[G0W0+BSE] CaY2SnO6 (R3), +4.5% biaxial strain in the (10-10) plane, other dimensions held: n(589 nm) with excitonic effects = 2.071